Computed values

PBEsol run on MnZnSi in P4/nmm, No. 129 (remark: not the ground state) finished: transverse acoustic velocity v_T in polycrystalline form = 2.920 km/s, elastic Debye temperature θ_D = 411.8 K